[r2SCAN meta-GGA] tetragonal intermetallic Mg₂Bi [I4/mmm, no. 139]: average net Bader charge per Mg atom = 1.27 e, average net Bader charge per Bi atom = -2.54 e
[r2SCAN meta-GGA] orthorhombic intermetallic La₆CuGa₅ [Cmmm, no. 65]: average net Bader charge per La atom = 1.22 e, average net Bader charge per Cu atom = -1.02 e, average net Bader charge per Ga atom = -1.26 e